Calculated properties

* ZrNb₂Pd₃Zn₆ [Imm2]: PBEsol (remark: without LO-TO splitting) highest phonon wavenumber at q = 0 (without LO–TO splitting) 234 cm^-1
* Ag₂CdSnS₃Se [Cm]: r²SCAN (remark: without LO-TO splitting) highest phonon wavenumber at q = 0 (without LO–TO splitting) 331 cm^-1